Calculated properties

r²SCAN run on NaAuPbTe2 in P2/c finished: lattice parameter along the a axis = 7.940 Å, cell parameter along the b axis = 4.987 Å, c-axis length = 8.338 Å, density ρ = 6.980 g cm⁻³, mean distance to the closest neighbouring atom = 2.820 Å, conventional unit-cell parameter β = 100.5 °
SCAN+rVV10 run on WTiO4 in Imm2 finished: calculated band gap Eg = 0.00 eV
r2SCAN+rVV10 run on ordered Zn2Ta0.5Nb0.5N3 in C2 finished: electron effective mass m* = 0.73 m0
rVV10 run on Li2RuBr6 in R-3 finished: calculated band gap Eg = 0.00 eV
rMS-RPBEl run on V5Al in Cmmm, under 5 GPa pressure finished: atomic volume = 13.4 Å³/atom
LDA run on ordered GeS0.5Te0.5 in R3m finished: calculated lowest direct band-gap energy E_dir = 0.329 eV
rSCAN run on Ti2AlN in R3m finished: atomic volume = 13.1 Å³/atom
GGA-PBEsol run on Mn2P in I4/mcm (remark: without LO-TO splitting) finished: highest Γ-point phonon frequency = 512 1/cm
GGA-PBEsol run on ordered MgSn0.5Si0.5As2 in I-4 (remark: without LO-TO splitting) finished: highest Γ-point phonon frequency = 377 1/cm
SCAN run on ordered ZnTe0.25Se0.75 in Pm-3m (remark: doubtful: it includes the strain energy of another functional's geometry) finished: heat of formation = -0.34 eV per atom
r²SCAN run on Ga2Al3As4Bi in R3m finished: atomic volume = 24.5 Å³/atom
HISS+SOC run on Sr3Be3SbAs2H3 in R3 finished: calculated band gap Eg = 2.30 eV
HISS run on CdTl4P4S in R3m, at 0.5 GPa finished: atomic volume = 26.1 Å³/atom
HSE06 run on LiLa2RuO6 in C2/m (remark: not the ground state) finished: calculated band gap Eg = 2.27 eV
DD-r2SCANH run on RbKAg2Se2 in P4mm finished: calculated lowest direct band-gap energy E_dir = 1.962 eV
HSE06 run on PbSnTe2 in R3m finished: lattice parameter along the a axis = 4.447 Å, c-axis length = 24.52 Å, density ρ = 6.894 g cm⁻³, mean distance to the closest neighbouring atom = 3.061 Å
PET-OMAD-S (machine-learned potential) run on D022 Pd3In, +1% isotropic strain within the (110) plane finished: strain energy = 1.929 meV per atom, direction-averaged in-plane stress σip (positive for tension) = 1.964 GPa
GGA-PBEsol run on Bi2Ga2AlSb5 in R3m finished: atomic volume = 33.6 Å³/atom
r²SCAN run on Al3Rh2 in P-3m1 finished: wavenumber of the lowest-lying optical phonon at the Brillouin zone centre (negative if imaginary) = 170.8 1/cm
PET-OMat-S (machine-learned potential) run on NiIn in P6/mmm, at the lattice parameters of CuIn (remark: without LO-TO splitting) finished: highest Γ-point phonon frequency = 200 1/cm
r²SCAN run on NaSrP in F-43m finished: atomic volume = 29.0 Å³/atom
GGA-PBEsol run on LaSb2O4Br in P4/mmm finished: static dielectric constant κ = 89.6
r²SCAN run on YInAl2N4 in I-4 finished: heat of formation = -1.23 eV per atom
GAM run on RbAgS in P63/mmc (remark: doubtful) finished: ε∞ (isotropic average) = 6.066, isotropically averaged refractive index n(λ → ∞) = 2.463
HSE06 run on ordered In0.25Ga0.75P0.25Sb0.75 in R3m finished: atomic volume = 28.0 Å³/atom
HSEsol run on CaLa2Co2 in P2/m finished: calculated band gap Eg = 0.00 eV
GGA-PBEsol run on Lu2ZrInO in P4/mmm, on the lattice of Y2ZrInO finished: DOS within ~0.2 eV of EF = 0.707 states/eV per atom, ħω_p (directional average) = 3.640 eV, in-plane Drude plasma frequency = 3.673 eV, unscreened plasma frequency along c = 3.573 eV, ⟨ρλ⟩ (orientational average) = 15.63 10⁻¹⁶ Ω m², ρλ perpendicular to the c-axis = 16.04 10⁻¹⁶ Ω m²
PET-OMAD-S (machine-learned potential) run on NiAlGe in F-43m, under 16 GPa pressure finished: atomic volume = 13.1 Å³/atom
GGA-PBEsol run on Zn6ZrO8 in Fm-3m finished: heat of formation = -1.68 eV per atom
r²SCAN run on LuOsH6 in R-3m (remark: doubtful: the result may have an error that comes from the set-up or the analysis) finished: largest atomic spin magnetic moment = 0.405 Bohr magnetons
r2SCAN+SOC run on MgNiTh2N4 in Pmm2 finished: calculated band gap Eg = 0.00 eV
MACE-MPA-0 (machine-learned potential) run on Sc6InGa2S3 in C2/m finished: heat of formation = -1.18 eV per atom